Computed values

HSE predicts that HfTiMoNi in P4mm has a DOS within ~0.2 eV of EF of 0.608 states/eV per atom.
r²SCAN predicts that Ti2CuB2 in Cmmm, orthorhombic has a DOS within ~0.2 eV of EF of 0.381 states/eV per atom.